First-principles data

With r2SCAN, we obtain for the (10-10) surface of Ti2FeAl3 in P63/mmc (4.4 Å film) a density of states within about 0.2 eV of the Fermi level of 0.757 states/eV per atom, a spin polarisation near the Fermi level of 7.93 % and a largest spin moment on one atom of 1.980 μB.